DFT results

TASK gives a neutral sulfur-on-gold antisite (SAu) in AuHS (Aem2, No. 39) (48-atom cell) (remark: doubtful) a net spin magnetization integrated over the cell of 0.107 Bohr magnetons and a largest atomic spin magnetic moment of 0.029 Bohr magnetons.
r2SCAN+SOC gives As substituting for Ge (4-fold site) in Ca2Pd4SnGe3 (P-4m2) (1 in 12) an energy of substitution of -0.14 eV.
HSE06 hybrid DFT gives a neutral missing titanium atom (VTi) (next to 4 Cu, 2 Mo and 8 Ti) in Ti5MoCu2 (I4/mmm, No. 139) (32-atom cell) a near-Fermi-level density of states (DOS, window half-width ≈ 0.4 eV) of 0.852 states/eV per atom.
DFT (PBEsol) gives the CaIrIn4 (001) surface (Pmma, No. 51) (14.9 Å film) a specific surface energy of 0.95 J/m^2.
PBEsol+SOC predicts that the (100) surface of Cr2As (P4/nmm) (5.2 Å film) (remark: doubtful) has an E_vac − E_F of 4.23 eV.
DFT-LDA gives Pb4Cd2SnTe7 (Cm, No. 8) a theoretical HOMO-LUMO gap of 0.069 eV.
BLYP predicts that neutral interstitial oxygen (O_i) in CaPtP (P2_13, No. 198) (24-atom cell, from the pure elements) (remark: doubtful: it includes the strain energy of another functional's geometry) has an energy of formation of -2.69 eV.
evGW0@PBEsol predicts that Au2GeO3 (Cc) has a theoretical electronic band gap of 1.71 eV.
r2SCAN meta-GGA predicts that CoPtO4 (I4_1md, No. 109) has a length of lattice vector a of 6.230 angstrom and a lattice parameter c of 6.005 angstrom.
r2SCAN meta-GGA predicts that the YAu2 (001) surface (I4/mmm, No. 139) (13.4 Å film) has an E_vac − E_F of 4.64 eV.
MS-PBEl predicts that a cadmium-on-lithium substitution (CdLi) in LiNb3O8 (P2_1/m, No. 11) (1 in 4) (remark: doubtful: it includes the strain energy of another functional's geometry) has an energy of substitution of 3.67 eV.
r2SCAN+D3(BJ) predicts that the Cs2MoOBr5 (100) surface (I4mm, No. 107) (7.5 Å film) (remark: doubtful: it includes the strain energy of another functional's geometry) has a specific surface energy of 0.15 J/m^2.
r2SCAN meta-GGA gives a silver-on-indium substitution (AgIn) (8-fold site) in IrIn3 (P4_2/mnm, No. 136) (1 in 24) an energy of substitution of 0.04 eV.
BEEF-vdW gives a neutral Te vacancy (site 4 of 4) in W2MoSe2Te4 (P3m1) (36-atom cell, from the pure elements) (remark: doubtful: it includes the strain energy of another functional's geometry) an energy of formation of 2.00 eV.
DFT-LDA gives Cu3NiTe3Se (R3m) (remark: doubtful: it includes the strain energy of another functional's geometry) a Cu3NiTe4–Cu3NiSe4 mixing energy (P-43m endmembers as reference) of -7.261 meV per atom.
PET-MAD-S 1.6 (machine-learned potential) gives ordered Ta0.5Nb0.5Mo (P4/mmm, No. 123) a C44 of 59.41 GPa, a polycrystalline Poisson's ratio ν (Hill average) of 0.313, an isotropic aggregate V_P of 4.765 km s⁻¹, a S-wave velocity of the polycrystalline material of 2.487 km s⁻¹ and a Debye characteristic temperature from elastic data of 323.4 K.